Computed values

Compound & System & Method & Remark & Al 2p XPS chemical shift relative to the defect-free host [eV] \\
\hline
sapphire (Al$_2$O$_3$) & vacancy-Mg pair (V$_{O}$–Mg$_{Al}$), charge -1, atom: Al with 5 O at 1.88 to 2.08 Å, 1.7 Å from the defect & HSE06 ΔSCF on r2SCAN geometries & such values missed their lab check, which had only other elements & -1.04 \\